Calculated properties

Ba2SnS4 in P2_1/c, #14; r²SCAN; high-frequency dielectric constant ε∞ (r2SCAN) 4.86
Hf15MoO32 in Cm, #8; r²SCAN (remark: the magnetic order is undecided); largest local moment 1.04 μB; μ_0M_s 0.05 T; energy of the lowest non-ferromagnetic order relative to the ferromagnetic state 0.0 meV per magnetic atom
Al3BC3 in P6_3/mmc, #194; r²SCAN+rVV10; average volume per atom 11.3 Å3/atom
ScAlN2 in Pna2_1, #33; HSE06; smallest HSE06 direct gap between the first and second conduction bands near the band edge (up to 5 eV) 0.30 eV
Li5GaGe2O8 in P21, (10-1) surface; r²SCAN; E_vac − E_VBM 5.94 eV
Sc3TlN in Pm-3m, #221, (310) slab; r²SCAN; E_surf 1.74 J/m²
K2ZrO3 in Pnma, #62; an optimally tuned hybrid (PBE-based, with a spin-orbit correction); offset of the lowest direct gap above the band gap, calculated with the optimally tuned hybrid 0.00 eV
Sc4O in Cmce; r²SCAN; modulus of elasticity in shear 41 GPa; E-modulus 106 GPa
Sc6Ga2O in Fm-3m, #225; r²SCAN+rVV10; modulus of elasticity in shear 44 GPa; E-modulus 113 GPa
ThHf2N4 in Cmcm, #63; r²SCAN; magnetic moment 0.00 Bohr magnetons per atom
Sc3InO in Pm-3m, #221, (221) slab; r²SCAN; E_surf 1.36 J/m²
Mn3Co4Ga in Im-3m; r²SCAN; modulus of elasticity in shear 114 GPa; E-modulus 287 GPa
PmSe in Fm-3m, #225; r²SCAN (remark: 4f moments left out); magnetic moment 0.00 Bohr magnetons per atom
LiGdTe2 in R-3m, #166; r²SCAN; average volume per atom 29.5 Å3/atom
HfZr4C5 in R-3m, #166; r²SCAN; modulus of elasticity in shear 176 GPa; E-modulus 422 GPa
SrTa4O11 in P6_322, #182; HSE06; computed smallest direct band-gap energy Eg,dir 5.23 eV; computed band gap including spin-orbit coupling 4.90 eV; crystallographic density Dx 7.85 g/cc; energy above the convex hull of competing phases -17 meV/atom